First-principles data

Calculations on the gas-phase dissociative ionization e⁻ + IrMeF → IrF + CH3⁺ + 2 e⁻ with CCSD(T)//ωB97X-D3(BJ) (remark: not checked against measurements; includes a large, rough spin-orbit shift; a ground state's spin is unsure) yield a thermochemical threshold energy at 0 K of 12.71 eV.